Simulation summary

## HfO2/SiO2 on Si(001), Hf atom (bonded to 6 O at 1.95 to 2.34 Å; 2.5 Å from the defect's centre; 0.6 Å into the amorphous HfO2 from the SiO2/HfO2 interface nearest the channel's upper face) at an O vacancy (charge +2; 1.6 Å into the amorphous HfO2 from the SiO2/HfO2 interface nearest the channel's upper face) in a stack
HSE06 results
remark: one small model of the interface; includes a wider rearrangement of the stack; atoms move off their sites; the defect has rebonded away from its first site
ground-state intrinsic atomic orbital (IAO) charge on the hafnium atom: 1.60 e

## the reaction CH3CH2I* → CH2CH2I* + H* on Ir(111) precovered with 1.9 hfac per nm², 1.61 nm² cell, hfac: hexafluoroacetylacetonate
harmonic transition-state theory on rev-vdW-DF2 results
remark: this method missed its lab check on clean surfaces' barriers; any barrier to entering the layer is left out
log10 of the reactive sticking probability at 300 °C, assuming no blocking by the layer: -0.2